First-principles data

| Compound | Space group | Method | Hole conductivity effective mass (directional harmonic mean) [mₑ] |
|---|---|---|---|
| CdHfSi2O7 | C2, monoclinic | PBE | 2.234 |
| Zn2InScO5 | P63/mmc, hexagonal | PBEsol | 1.028 |